Computed values

When Al4As5Ga2P (space group P3m1) is calculated with DFT-PBEsol, the enthalpy of formation is -0.4 eV/atom. We ran DFT-r2SCAN on HfO6Pb2Ti (space group P4/mmm) (remark: doubtful: it includes the strain energy of another functional's geometry) and found that its enthalpy of formation is -2.7 eV/atom. When NiPtRu6 (space group P-6m2) is calculated with DFT-PBEsol, the enthalpy of formation is 0.1 eV/atom. When HfS8Sn3 (space group R-3m) is calculated with DFT-PBE, the enthalpy of formation is -0.6 eV/atom.